Computed values

| compound | case | method | remark | result |
|---|---|---|---|---|
| short-circuited TiN(111)/wz-Al0.67Sc0.33N(0001)/TiN(111) heterostructure with each electrode terminated by its Ti plane | 8 cation planes thick, ordered alloy with zigzag chains of the minority cation, rock-salt TiN strained to the film, abrupt single-domain model, Ru replacing the metal in the electrode's first plane at the top interface, P pointing toward the top interface | LDA on r2SCAN+rVV10 geometries | not checked against measurements; the electrode is strained by up to 5.6% | out-of-plane electric field in the film (negative if it opposes the polarization) 5.6 MV/cm |
| amorphous mixed oxide of indium, gallium and zinc in the atomic proportions 2:1:3 | O atom (neighbours Zn at 1.89 Å (which has 4 O), Ga at 2.10 Å (5 O), In at 2.19 Å (5 O), In at 2.37 Å (6 O), Zn at 2.50 Å (5 O)), defect-free, melt-quenched sample 5, broadened by 1 eV, energy scale aligned to the experimental peak of ZnO | r2SCAN with a full core hole | such values missed their lab check; a learned potential made the glass | onset of the O K-edge absorption (where the cross-section reaches 0.25 Mb) 531.66 eV; centroid of the O K-edge absorption (over 528 to 548 eV) 538.45 eV; peak energy of the O K-edge absorption (1st of 2 peaks) 533.4 eV; peak energy of the O K-edge absorption (2nd of 2 peaks) 539.7 eV |